Calculations on an O atom (in C4H10AlO; bonded to C and Al) of the adsorbed product of the step Si-H* + AlMe2(OiPr) → Si-AlMe(OiPr)* + CH4 on Si(100)-(2×1), with one H on each dimer atom (coverage 0.85 per nm²) with r2SCAN on r2SCAN+rVV10 geometries (remark: the product may have lower forms) yield a ground-state QTAIM charge of O of -1.38 e, a final-state partial charge on O from Bader analysis, including the charge of the core hole of -0.78 e and a ΔN_Bader of the adsorbate (core-hole state minus ground state, overestimates charge transfer) of 0.25.
With r2SCAN meta-GGA, we obtain for Hf(i) in monoclinic hafnium oxide (charge +2, atom: O with 4 Hf at 2.11 to 2.22 Å, 2.1 Å from the defect) an O Bader charge q (ground state) of -1.32 e and a Δq_Bader(O) relative to the pristine bulk of -0.03 e.
Calculations on an O atom (bonded to 2 Hf at 2.06 to 2.07 Å and 1 Pt at 2.21 Å; 2.3 Å into the amorphous HfO2 from the electrode's outer plane) in a stack of Pt/a-HfO2/Pt junction with (111)-oriented electrodes with r2SCAN meta-GGA (remark: one small model of the interface; the stack has a lower, rebuilt form) yield a ground-state QTAIM charge of O of -1.22 e and a change in the atom's electron count on creating its core hole, for bands within about 1 eV of the Fermi level of -0.03.
Calculations on an O atom (bonded to 4 Hf at 2.14 to 2.33 Å; 4.2 Å into the amorphous HfO2 from the electrode's outer plane) in a stack of amorphous HfO2 between TaN(001) electrodes with 4.8 more O per nm² with r2SCAN meta-GGA (remark: one small model of the interface; the stack has a lower, rebuilt form) yield a ground-state QTAIM charge of O of -1.37 e and a change in the atom's electron count on creating its core hole, for bands within about 1 eV of the Fermi level of 0.00.
Calculations on a surface O atom (bonded to 3 Mo; level with the surface's top heavy atom; one of 8 alike) of O(2×1)/Mo(110) with threefold-hollow adsorption at θ_O = 0.5 with r2SCAN on r2SCAN+rVV10 geometries yield a ground-state QTAIM charge of O of -1.08 e and a final-state partial charge on O from Bader analysis, including the charge of the core hole of -0.75 e.
Calculations on Cu(Zn)-V(O) in wurtzite zinc oxide (in the q = +1 charge state) with r2SCAN meta-GGA yield a q_Bader(O) averaged over 3 atoms 2.4 Å from the defect center of -1.24 e, an atoms-in-molecules (AIM) charge of one zinc atom 2.9 Å from the defect's center of 1.20 e, an atoms-in-molecules (AIM) charge of one oxygen atom 3.0 Å from the defect's center of -1.26 e, a q_Bader(Zn) averaged over 2 atoms 3.0 Å from the defect center of 1.20 e, a q_Bader(Zn) averaged over 3 atoms 3.2 Å from the defect center of 1.28 e and an atoms-in-molecules (AIM) charge of one oxygen atom 3.5 Å from the defect's center of -1.26 e.
Calculations on an O atom (in C4H10AlO; bonded to C and Al; accepting an H bond from O) of the adsorbed product of the step O-H* + AlMe2(OiPr) → O-AlMe(OiPr)* + CH4 on α-cristobalite SiO2(101) slab with single (Q3) silanols at a coverage of 4.9 nm⁻² (θ = 0.61 nm⁻²) with r2SCAN on r2SCAN+rVV10 geometries (remark: the product may have lower forms) yield a ground-state QTAIM charge of O of -1.37 e, a final-state partial charge on O from Bader analysis, including the charge of the core hole of -0.78 e and a ΔN_Bader of the adsorbate (core-hole state minus ground state, overestimates charge transfer) of 0.12.
Calculations on an O atom (bonded to 2 O) of intact adsorbed O3 on clean (110)-oriented NiAl surface (θ = 1.08 nm⁻²) with r2SCAN on r2SCAN+rVV10 geometries (remark: at best metastable, as a reacted form is lower) yield a ground-state QTAIM charge of O of -0.06 e, a final-state partial charge on O from Bader analysis, including the charge of the core hole of -0.09 e and a ΔN_Bader of the adsorbate (core-hole state minus ground state, overestimates charge transfer) of 0.96.
With r2SCAN meta-GGA, we obtain for Sc(Ga) in monoclinic gallium oxide (charge state 0, at the Ga site coordinated by 6 O at 1.94–2.07 Å) an atoms-in-molecules (AIM) charge of one oxygen atom 3.3 Å from the defect's center of -1.30 e, an atoms-in-molecules (AIM) charge of one gallium atom 3.4 Å from the defect's center of 1.91 e, an atoms-in-molecules (AIM) charge of one oxygen atom 3.5 Å from the defect's center of -1.30 e and an atoms-in-molecules (AIM) charge of one gallium atom 4.6 Å from the defect's center of 2.00 e.
Calculations on an O atom (bonded to C, and to Ir of the surface) of intact adsorbed CF3COOH on pristine iridium (111) substrate (θ = 0.98 nm⁻²) with r2SCAN on r2SCAN+rVV10 geometries yield a ground-state QTAIM charge of O of -1.05 e, a final-state partial charge on O from Bader analysis, including the charge of the core hole of -0.70 e and a ΔN_Bader of the adsorbate (core-hole state minus ground state, overestimates charge transfer) of 0.68.
Calculations on a surface O atom (bonded to H and Al, and to Si of the adsorbate; 0.2 Å below the adsorbate-free surface's top heavy atom) beside intact adsorbed SiF4 on amorphous Al2O3 bearing 7.2 OH groups per square nanometer (θ = 0.90 nm⁻²) with r2SCAN on r2SCAN+rVV10 geometries (remark: one small patch, and a learned potential made the glass; the surface is metastable, as it has a lower form; a bond of the surface opens) yield a ground-state QTAIM charge of O of -1.52 e and a final-state partial charge on O from Bader analysis, including the charge of the core hole of -0.93 e.
Calculations on an O atom (in C2H5O; bonded to C, and to Al of the surface) of reacted EtOH (split into C2H5O (on Al) and H (on N)) on bare AlN(10-10) (coverage 1.08 per nm²) with r2SCAN on r2SCAN+rVV10 geometries (remark: other products may be lower) yield a ground-state QTAIM charge of O of -1.41 e, a final-state partial charge on O from Bader analysis, including the charge of the core hole of -0.78 e and a ΔN_Bader of the adsorbate (core-hole state minus ground state, overestimates charge transfer) of 0.16.